Computed values

[r²SCAN+rVV10//rev-vdW-DF2] CHCHCHCHCH* dissociation to CHCHCHCHC* + H* at the (10-11) surface of ruthenium (remark: the same calculation in rev-vdW-DF2 missed its lab check): transition-state energy relative to the adsorbed reactant = 0.26 eV
[RPBE//rev-vdW-DF2] reaction ScCl* → Sc* + Cl* on Al/Sc-terminated Al3Sc(111) precovered with 13.8 Al per nm², 1.16 nm² surface supercell: transition-state energy relative to the adsorbed reactant = 1.60 eV, reverse activation energy relative to the separately adsorbed products = 0.07 eV, transition-state destabilisation relative to the clean surface, both energies referenced to the gas (positive = less stable) = 0.71 eV